## RhAl in Pm-3m, no. 221, interstitial P, most favorable position, P surrounded by 2 Al and 4 Rh atoms
r2SCAN results
ħω_min of the three P normal modes (frozen host): 43 meV
P vibrational energy ħω (middle of three modes, frozen host lattice): 58 meV
highest vibrational mode energy ħω of P (host atoms fixed): 62 meV